Calculations on the reaction [C2H5O]* + Hf(NMe2)4 → NMe2* + [C2H5O]Hf(NMe2)3 (Hf(NMe2)4 = tetrakis(dimethylamido)hafnium) at a full inhibitor layer of ethanol (bound by EtOH → C2H5O* + ½ H2; 5.9 per nm²) on bare Mo(110) (1.54 nm² cell) with optB88-vdW//r2SCAN+rVV10 (remark: not checked against measurements; an unconfirmed saddle) yield an energy of the transition state with respect to the separated reactants of 1.72 eV and an activation barrier from the adsorbed state of 2.59 eV.
With TASK, we obtain for tungsten in place of indium plus added hydrogen close to where amorphous Al2O3 meets the (001) surface of bixbyite-phase In2O3 (6.6 Å into the bixbyite In2O3 from interface 1) (remark: one site in one model; a metastable level in HSE06; the passivant doesn't stay bonded at the defect; the same calculation in HSE06 missed its lab check) an ε(+2/+1) − E_VBM of bixbyite In2O3 of 1.94 eV.
Calculations on the band of the antisymmetric deformation of SiH3 bonded to O (2 modes per cell) at the reacting site before the step O-H* + O-SiH3* → (O)2SiH2* + H2 (earlier: SiH3(NiPr2) binds at O-H and loses NiPr2 as HNiPr2) on amorphous SiO2 surface model (OH coverage = 4.1 nm⁻²) (1.5 nm² cell) with GGA-PBEsol (remark: not checked against measurements; one small patch, and a learned potential made the glass) yield a surface-normal component of the infrared intensity per cell of 19 km/mol.
With r²SCAN, we obtain for the titanium-nitrogen pair (Ti_{Hf}–N_{i}) in monoclinic HfO2 (space group No. 14) (charge +1, C1 symmetry, local vibrational mode: the only one) (remark: its lab check passed, but had no case like this) a vibrational frequency in the harmonic approximation of 911 cm⁻¹, a harmonic vibrational frequency with the defect's ¹⁴N replaced by ¹⁵N of 895 cm⁻¹ and a harmonic wavenumber after ¹⁶O → ¹⁸O isotopic substitution of one oxygen atom 1.43 Å from the defect's nitrogen of 897 cm⁻¹.
Calculations on the reaction Zr(CH3)2* + F* + CH4(g) → Zr(CH3)3* + HF(g) at a top Zr atom (originally bonded to 6 F) on (-111)-oriented β-ZrF4 surface (1.80 nm² cell) with HSE06-D3(BJ)//r2SCAN+rVV10 (remark: not checked against measurements) yield an energy of reaction for ligand uptake of 2.64 eV.
With ωB97M-V without VV10//ωB97X-D3(BJ), we obtain for gaseous Ti(OiPr)4 (name: tetraisopropoxotitanium (TTIP)) a dipole moment μ of 1.88 D.
With LDA on r2SCAN+rVV10 geometries, we obtain for a shorted capacitor of tetragonal (P42/nmc) ZrO2 (100) between Mo(110) electrodes (8 cation planes thick, clamped to the polar phase's lattice, pseudocubic indices, fourfold axis in the plane along the polar phase's long axis, bcc Mo strained to fit the film, abrupt single-domain model) (remark: the same calculation in HSE06 missed its lab check) a mean electron SBH of the two contacts of 0.64 eV and an average p-type Schottky barrier height of the two interfaces of 3.37 eV.
With r2SCAN + spin-orbit coupling + Boltzmann transport with a constant mean free path, we obtain for the thallium copper selenide TlCu4Se3 (space group No. 123) (r2SCAN structure) (remark: the same calculation in r2SCAN missed its lab check; the mean Hall coefficient's sign depends on the scattering that is assumed; so anisotropic that a polycrystal's value can lie far from the mean) an ordinary low-field Hall coefficient R_H for B ∥ a at 295 K (negative for electrons) of 2.89 ×10⁻¹⁰ m³/C, a low-field ordinary Hall coefficient R_H at 295 K for B ∥ c of 8.32 ×10⁻¹⁰ m³/C and a 295 K ordinary Hall coeff. (low field, avg. over directions, − for electrons, + for holes) of 4.70 ×10⁻¹⁰ m³/C.
Calculations on the reaction Mo((CH3)3CNH)((CH3)3CN)(NH3)* → Mo((CH3)3CNH)((CH3)3CN)(NH2)* + H* on Mo/N-terminated β-Mo2N(001) with RPBE//rev-vdW-DF2 (remark: this method puts whole depositions too far uphill; the program warned about an electronic state) yield a reaction energy for separately adsorbed reactants and products of -0.31 eV.
With HSE06 on r2SCAN geometries, we obtain for an O atom (bonded to 3 In and 1 Ga; 2.66 Å from the defect) at an O vacancy (charge 0; the missing O was bonded to 2 In and 2 Ga; nearest metals In at 2.1 Å, In at 2.1 Å, Ga at 2.1 Å, Ga at 2.4 Å and In at 3.5 Å) in In-Ga-Zn oxide (amorphous, 3:2:1 metal atomic ratio) (remark: such values missed their lab check; a learned potential made the glass; the sign means little, as η is near 1) a ¹⁷O C_Q of -2.33 MHz.
Calculations on the titanium fluoride TiF4 (space group No. 62) with RPBE//rev-vdW-DF2 (remark: not checked against measurements; has imaginary modes) yield a heat of formation at 298 K from solid titanium and F2 gas at 1 bar, with harmonic phonons of -3.250 eV per atom.
Calculations on HF adsorbed on OH-terminated amorphous Al2O3 (7.2 OH nm⁻²) (coverage 0.90 per nm², intact) with r2SCAN+rVV10 (remark: one small patch, and a learned potential made the glass; the surface is metastable, as it has a lower form; at best metastable, as a reacted form is lower in r2SCAN+rVV10) yield a d_min(H···O) for F-H···O hydrogen bonds donated by the adsorbate of 1.33 Å and a largest change in F-H bond length on adsorption of 0.129 Å.
With LAK on r2SCAN geometries, we obtain for a Zn atom (bonded to 4 O; 3.17 Å from the defect) at an O vacancy (charge +2; the missing O was bonded to 2 In, 1 Ga and 1 Zn; nearest metals Zn at 2.0 Å, Ga at 2.4 Å, In at 2.4 Å, In at 2.4 Å and Zn at 3.2 Å) in In-Ga-Zn oxide (amorphous, 2:1:2 metal atomic ratio) (remark: such values missed their lab check; a learned potential made the glass; includes a lasting rearrangement of the glass) a ⁶⁷Zn quadrupolar coupling constant C_Q of 28.8 MHz.
Calculations on the appearance of O⁺ from gaseous ReO3H under electron impact (co-products: ReO2H + 2 e⁻) with B2GP-PLYP-D3(BJ)//ωB97X-D3(BJ) (remark: not checked against measurements; a ground state's spin is unsure) yield a thermochemical onset at 0 K of 20.60 eV.
Calculations on a slab model of the orthorhombic Pbcn Hf0.5Zr0.5O2 (110) surface (free-standing, 4 cation layers) (indexed on a 5.0 × 5.7 × 5.2 Å cell, Hf and Zr in alternate planes, bare) with one-shot HSE06 on r2SCAN+rVV10 orbitals and geometries (remark: not checked against measurements; the k-mesh can miss a band edge) yield a mean IE of the two faces of 7.40 eV, an electron affinity χ (two-surface average) of 1.62 eV and a calculated bandgap energy (counting any surface states) of 5.78 eV.
With r2SCAN+rVV10, we obtain for polar orthorhombic (Pca21) HfO2 with Gd on 6.25% of the cation sites, Ti on 3.12% of the cation sites and compensating vacancies on 1.56% of the O sites (stress-free, one quasi-random Hf29Gd2TiO63 cell, single domain, axis 1 the long one and 3 along the polarization as counted from fluorite) (remark: not checked against measurements) a d33 of -1.6 pm/V, a d31 of -2.6 pm/V, a d32 of -1.7 pm/V, a d15 of -2.1 pm/V, a d24 of 7.9 pm/V and a d33,f with in-plane substrate clamping, along c of -2.97 pm/V.